DFT results

| Crystal | Space group | Theory | Heat of formation [eV per atom] | expt. |
|---|---|---|---|---|
| tetragonal Rb3Pa2S5Cl2 | #139 | r2SCAN+rVV10 | -1.94 | - |
| tetragonal Ba2Ag3In5 | #115 | r2SCAN | -0.39 | - |
| tetragonal ScTa2Pt9 | #123 | r2SCAN | -0.83 | - |
| hexagonal Pr3Ni13B2 | #191 | r2SCAN | -0.32 | - |
| monoclinic BaAu4Ge2 | #12 | r2SCAN | -0.36 | - |
| Fe8N3 | C2 | r2SCAN | 0.01 | - |
| monoclinic Ag3Sb3O6(PO4)2 | #14 | r2SCAN | -1.55 | - |
| monoclinic K2InNpCl6 | #12 | r2SCAN+rVV10 | -2.06 | - |
| C7H3Br2NO5 | P21/c | r2SCAN+rVV10 | -0.33 | - |
| orthorhombic Ti5Pd6Al | #71 | r2SCAN | -0.61 | - |
| monoclinic BaCoTe2O8 | #12 | r2SCAN+U | -1.49 | - |
| monoclinic KPHSe3 | #12 | r2SCAN+rVV10 | -0.51 | - |
| orthorhombic RbLaZnSe3 | #63 | r2SCAN+rVV10 | -1.65 | - |
| monoclinic MoOBr3 | #14 | r2SCAN+U+rVV10 | -0.96 | MoOBr3 (phase not stated): formation enthalpy -464 kJ/mol |
| tetragonal Sr4MnP4 | #137 | r2SCAN+rVV10 | -1.12 | - |
| orthorhombic La2PdAu | #38 | r2SCAN | -0.86 | - |